Calculated properties

monoclinic Ca2Ge3O8 [C2/m], wavelength: 193, thickness: 2000, diameter: 80, bias: 5, gap: HSE06, bands: semilocal, electron mobility: 50 | a device simulation on DFT inputs (remark: with an input set by hand) | electron drift mobility in the photodiode 50.0 cm² V⁻¹ s⁻¹
3R-CaSi2 [R-3m], (10-14) surface | r2SCAN+rVV10 | surface formation energy 1.06 J m⁻²
monoclinic NaSn4S8 [C2/m] | r2SCAN+rVV10 | Drude plasma frequency for E ∥ b 2.99 eV | Drude plasma frequency for E ∥ c 2.05 eV | maximum plasma frequency over all directions 2.99 eV
orthorhombic InGaO2 (031) surface [Ima2] | DFT (r2SCAN) (remark: perhaps lowered by a distortion) | surface formation energy 0.53 J m⁻²
α-Ta2C [P-3m1] | the Boltzmann equation for a metal (on r2SCAN's electron-phonon coupling, with PBEsol's spin-orbit correction) | conduction-electron mean free path at 300 K calculated with r2SCAN plus any correction for spin-orbit interaction 14.9 nm | intrinsic (phonon-limited) resistivity ρ at 300 K 26.60 μΩ-cm | r2SCAN square-wire resistivity ρ (w = 8 nm, T = 300 K, any SOC correction included) 57.2 μΩ-cm | Drude momentum relaxation time of electrons at 300 K in r2SCAN, with any spin-orbit coupling correction included 24.7 fs | resistivity anisotropy ρ_max/ρ_min (r2SCAN, with any spin-orbit correction) 1.39 | ρph(300 K) along the best-conducting direction (r2SCAN, SOC-corrected where applicable) 21.60 μΩ-cm [experimental value: resistivity 49 μΩ cm (293 K)]
CaCd7Te8 [F-43m] | r2SCAN+rVV10 | magnetic moment per atom 0.00 Bohr magnetons per atom
tetragonal LiFeP [P4/nmm] | DFT (r2SCAN) | crystal density 3.71 g cm⁻³ | signed distance to the hull of all other phases (positive above) -38 meV atom⁻¹ | atomization energy per atom 3.81 eV atom⁻¹ | DOS at the Fermi level 0.11 per eV per atom
BaSe2S [P21], temperature: 600, bands: hse06, doping: 19 | Boltzmann transport at a constant relaxation time (r2SCAN's bands fitted to HSE06's, with spin-orbit coupling) | thermopower at n = 10¹⁹ cm⁻³ and T = 600 K within the constant scattering time approximation -403 uV/K | electron conductivity effective mass at 600 K and a carrier concentration of 10¹⁹ cm⁻³ 0.82 m₀ | Nv*K* for 10¹⁹ electrons/cm³ at T = 600 K 1.7 | n-type PF_max (600 K, τ = 10 fs) 26.8 μW/(cm K²) | doping-optimised n-type power factor along the most favourable axis at 600 K for a 10 fs scattering time 35.6 μW/(cm K²) | thermoelectric power factor (PF) anisotropy ratio, best/worst axis, with electron doping optimized for the best axis (T = 600 K) 1.5
monoclinic Ni2GeSi [P21/m] | DFT (r2SCAN) | V/N 12.6 Å³ per atom
cubic Mg2Si | DFT (r2SCAN) | r2SCAN λep at a hole doping of 0.1 h⁺/atom 0.20 | ω_log (r2SCAN, 0.1 holes/atom) 25.3 meV | Tc (anisotropic, r2SCAN, 0.1 holes/atom) 0.0 K | r2SCAN Tc for p-type doping of 0.1 holes per atom 0.0 K
zinc-blende CdS | r2SCAN with independent particles and G0W0's gap | polarization anisotropy of the absorption onset 0.00 eV | independent-particle electronic dielectric constant 5.10 | absorption coefficient at 589 nm 0.00 per μm [experimental value: electronic permittivity 5.27 (zincblende)]
Lu2MgS4 [Pnma], (010) surface | DFT (r2SCAN) | surface formation energy 0.84 J m⁻²
tetragonal W3P [I-42m] | DFT (r2SCAN) | V/N 14.5 Å³ per atom
BaMo2O4(PO4)2 [P21/c] | r2SCAN with the gap of HSE06, with independent particles | imaginary refractive index k of the film at 633 nm 0.00 | Re(ñ) of the film at 633 nm 1.95
Ni4Ta2O9 [P-3c1] | r2SCAN+U | V/N 10.6 Å³ per atom
tetragonal KCo2As2 [I4/mmm] | r2SCAN+rVV10 | current spin polarization P (majority minus minority) 0.00 % | root mean square Fermi velocity 4.60 10⁵ m/s | lowest plasma frequency ωp along any direction 1.53 eV | electron mean free path–resistivity product λρ_0 23.0 10⁻¹⁶ Ω m² | ρλ figure of merit along the optimum axis 16.6 10⁻¹⁶ Ω m² | worst-axis ρλ product 101.0 10⁻¹⁶ Ω m²